Formula & Space group & Method & Calculated band gap [eV] \\
\hline
ScMnCl$_6$ & C2 & DFT-HSE06 & 1.44 \\